Simulation summary

We ran r2SCAN meta-GGA on aluminum (Al) (Fm-3m) (sheared along [110] on (001), cell otherwise free to relax) and found that its length of the most stretched Al–Al bond at 17.5% shear strain is 3.053 Å.